Within r2SCAN, aluminium monosulfide (Imm2) is found to have a m$_{h}$* (∥ c) of 0.76 m₀, a m$_{h}$* along b of 0.85 m₀ and a hole eff. mass (a direction) of 3.8 m₀.
Within r2SCAN, AgAu$_{2}$La (Pmmn) is found to have a cell volume per atom of 23 Å^3/atom.
Within r2SCAN+rVV10, ClF$_{5}$O$_{2}$Rh (P2$_{1}$/c) is found to have an absolute difference between majority- and minority-spin VBM energies of 0.28 eV and a fully spin-polarised energy range at the bottom of the conduction band of 0.29 eV.
CsTl2NbSe4 (I222) was studied in HSE06, where its calculated E$_{g}$^dir equals 0.73 eV, its calculated energy gap including spin-orbit interaction equals 0.21 eV and its calculated spin-orbit-corrected direct band-gap energy equals 0.63 eV.
Within r2SCAN+rVV10, C$_{18}$H$_{24}$Cl$_{2}$N$_{4}$O$_{2}$ (P$\bar{1}$) is found to have a 2p orbital population per C atom (occupied states) of 2.8, a carbon 2p band centre (filled states only, valence band top at zero) of -4.67 eV, a 1s orbital population per H atom (occupied states) of 0.6, a hydrogen 1s band centre (filled states only, valence band top at zero) of -5.62 eV, a 2p orbital population per O atom (occupied states) of 5.0 and an oxygen 2p band centre (filled states only, valence band top at zero) of -3.72 eV.
Within r2SCAN, O$_{8}$SrTiV$_{2}$ (C2/c) is found to have a mean Bader charge on strontium atoms of 1.70 e, a mean Bader charge on titanium atoms of 2.41 e, a mean Bader charge on vanadium atoms of 2.27 e and a mean Bader charge on oxygen atoms of -1.08 e.
Within r2SCAN, ScTiCu (P4/nmm) is found to have a magnetic polarization J of 0.063 T and a spin polarization of the density of states at the Fermi level of 7 %.
O$_{2}$Rb$_{2}$Sn (P$\bar{1}$) was studied in r2SCAN, where its mean Bader charge on rubidium atoms equals 0.81 e, its mean Bader charge on tin atoms equals 1.13 e and its mean Bader charge on oxygen atoms equals -1.38 e.
Within r2SCAN, BaGeMg (P2$_{1}$3) is found to have an electron density-of-states effective mass of 1.8 m₀, an effective density of states at the conduction band edge at 300 K of 6e+19 cm⁻³, an energy of the next conduction band above the lowest one of 0.00 eV, a hole effective mass of 0.64 m₀, a density-of-states mass m$_{d}$* for holes of 2.2 m₀ and a hole effective density of states (Nv) at 300 K of 8.1e+19 cm⁻³.
Within r2SCAN+U+rVV10, TiGeO3 (I4/m) is found to have a zz component of the Ti electric-field-gradient tensor in its principal axis system of 3.60 ×10²¹ V/m², a (V$_{xx}$ − V$_{yy}$)/V$_{zz}$ at the Ti site of 0.16, a modulus of the titanium nuclear quadrupole coupling e²Qq/h of 21.5 MHz, a highest ν$_{NQR}$(Ti) of 4.60 MHz, a zz component of the Ge electric-field-gradient tensor in its principal axis system of -23.6 ×10²¹ V/m² and a (V$_{xx}$ − V$_{yy}$)/V$_{zz}$ at the Ge site of 0.21.
Within r2SCAN, COZr$_{2}$ (R$\bar{3}$m) is found to have a worst-axis ρ$_{0λ}$ of 29.2 ×10⁻¹⁶ Ω m².
AuInS$_{4}$Zn$_{2}$ (I$\bar{4}$2m) was studied in r2SCAN, where its calculated band gap equals 1.0 eV.